Calculated properties

Within ωB97M-V/SMD//B3LYP-D4, HO2⁻ oxidation of the germanium–hydrogen bond of GeH(GeH3)2-H, a cluster representing germanium, in aqueous medium (4 further explicit waters, etchant at 1 mol/L, one-step oxidation) (remark: this method missed its lab check; B3LYP-D4 and ωB97M-V disagree, so the saddle may be misplaced; probably too high, as this functional overestimates saddles with a long O-O bond; ωB97M-V's barriers for Ge and SiGe are far above those from measured etch rates) is found to have a Gibbs energy of activation at 25 °C taken as the largest increase from the reactants or any preceding minimum of 131.1 kJ/mol, a log10 of the Eyring rate constant per bond (s⁻¹) at 25 °C and 1 M etchant of -10.2 and a log_10 of the per-bond second-order Eyring rate constant (M⁻¹ s⁻¹) at 25 °C in the dilute limit of -10.2.
Within ωB97M-V/SMD//B3LYP-D4, the aqueous cleavage of the In-O bond of In(OH)2(H2O)-OSi(OH)3 (a cluster model of a silicate of In) by acid hydrolysis with H3O⁺ (3 further explicit waters, etchant at 1 mol/L, hydrolysis) (remark: this method missed its lab check; includes the metal's uptake of water; the metal may hold too few waters; forms with a further bridge, which can be much lower, were left out) is found to have a ΔG of the reactant complex vs. separated reactants (25 °C) of -58.4 kJ/mol, a free energy barrier to In–O bond breaking measured from the isolated reactants at 25 °C of -16.2 kJ/mol and a G_rel of the product complex (25 °C, reference: infinitely separated reactants) of -22.2 kJ/mol.
A free-standing 1.17 nm thick (010) film of NiSi [Pnma] (7 atomic layers, with 3.5 H atoms/nm² adsorbed in an ordered layer on the top face, 300 K, current along [001]) was studied in r²SCAN (remark: not checked against measurements), where its ballistic conductance normalised to width equals 5.39 G₀/nm, its specific ballistic conductance G_b/A equals 0.357 ×10¹⁵ S/m², its bulk-normalized ballistic conductance per area equals 0.711, its (σ/τ)/(σ/τ)_bulk at equal constant τ equals 0.379 and its ballistic conductance normalized to the clean-film value in the same crystallographic direction equals 0.801.
Within r²SCAN+rVV10, a 5-atom W cluster on bare β-Mo2N(001) (lowest form found, unreacted with the surface) (remark: this method missed its lab check; rests on an intact structure that is metastable against reacting with the surface; the slab's magnetism may be an artefact) is found to have an average adatom–adatom binding energy per atom of the cluster, isolated-adatom reference (positive = attractive) of 1.07 eV, an E_detach (one atom to an isolated adatom) of 1.48 eV, an E_f/atom, referenced to the bulk metal of 1.96 eV, a per-atom atomisation energy of the adsorbed cluster into gas-phase atoms, leaving the clean slab of 6.39 eV and an energy to split into supported clusters of 3 and 2 atoms of 2.57 eV.
HfI4 adsorbed on a full inhibitor layer of acetic acid (bound by AcOH → C2H3O2* + ½ H2; 6.7 per nm²), less one molecule per cell, on Cu (111), bare (1.48 nm² cell) was studied in transition-state theory on rev-vdW-DF2//r²SCAN+rVV10 (remark: not checked against measurements; with estimated vibrations), where its log10 of the rate constant for non-dissociative desorption in s⁻¹ at 150 °C equals 12.2.
a free-standing (10-11) film of 3 cation layers cut from hexagonal (P-3m1) La2O3 (indexed on a 3.9 × 3.9 × 6.1 Å cell, bare) was studied in HSE06 on r²SCAN+rVV10 geometries (remark: not checked against measurements; the film left that phase as it relaxed, and what it became depends on the search; the k-mesh can miss a band edge), where its ionization energy of the surface with the higher vacuum level equals 3.54 eV, its IE (lower-E_vac face) equals 2.66 eV, its electron affinity (EA) at the higher-vacuum-level face equals 1.80 eV, its electron affinity E_ea of the termination with the lower vacuum energy equals 0.92 eV and its calculated band gap E_g (counting any surface states) equals 1.7 eV.
an unsupported 5-cation-layer (111) slab cleaved from ferroelectric o-Hf0.5Zr0.5O2 (Pca21) (polar axis c, Hf and Zr in alternate planes, with 5 H2O taken up on each face per 45 Å² cell) was studied in r²SCAN on r²SCAN+rVV10 geometries (remark: the same calculation in r2SCAN+rVV10 missed its lab check; includes the effect of the field from its faces' net charge), where its ΔE_ads per H2O vs. the bare slab (exothermic if negative) equals -1.049 eV.
Within optB88-vdW//rev-vdW-DF2, SiF adsorbed on Mo(111) (1.2 nm² cell) is found to have an average formation energy ΔE_form per adsorbed species at 0.8 adsorbates/nm², with gaseous HF, SiH4 and H2 as references of -2.78 eV, an average formation energy ΔE_form per adsorbed species at 2.5 adsorbates/nm², with gaseous HF, SiH4 and H2 as references of -2.79 eV, an average formation energy ΔE_form per adsorbed species at 5.8 adsorbates/nm², with gaseous HF, SiH4 and H2 as references of -2.80 eV, an average formation energy ΔE_form per adsorbed species at 8.3 adsorbates/nm², with gaseous HF, SiH4 and H2 as references of -2.68 eV, an average formation energy ΔE_form per adsorbed species at 10.0 adsorbates/nm², with gaseous HF, SiH4 and H2 as references of -2.53 eV and an average formation energy ΔE_form per adsorbed species at 11.6 adsorbates/nm², with gaseous HF, SiH4 and H2 as references of -2.37 eV.
A native O interstitial next to a native O interstitial in monoclinic zirconium oxide [P21/c] (charge +1, spin 1/2, about C1 symmetry, nucleus: Zr with 8 O at 2.10 to 2.28 Å, 2.22 Å from the atom with the most spin) was studied in PBEsol on HSE06 geometries, where its spin-up minus spin-down electron count in the atom's Voronoi cell equals -0.009 electrons.
Within RPBE//rev-vdW-DF2, the step in which adsorbed ScCl3 and adsorbed H react to give adsorbed ScCl2 and adsorbed HCl on Al/Sc-terminated Al3Sc(111) (remark: no saddle, and the path may rise further; the top lies below the separated reactants or products) is found to have an activation energy along the proposed path, from separately adsorbed reactants of 2.27 eV.
A Ga atom (bonded to 4 O; 2.92 Å from the defect) at an O vacancy (charge 0; the missing O was bonded to 2 In and 1 Ga; nearest metals Ga at 1.8 Å, In at 1.8 Å, In at 2.7 Å, Ga at 2.9 Å and Zn at 3.3 Å) in low-density amorphous InGaZnO4 (5.53 g/cm³) was studied in LAK on r²SCAN geometries (remark: such values missed their lab check; a learned potential made the glass), where its ⁷¹Ga quadrupole coupling constant (C_Q) equals 13.0 MHz.
Within RPBE on r²SCAN+rVV10 geometries, single Cr atom on freestanding 1T-SnS2 monolayer with one S vacancy in the top S layer (remark: not checked against measurements; a lower state that displaces an atom of the sheet isn't counted) is found to have a penetration barrier through the sheet from the most stable site of 1.85 eV.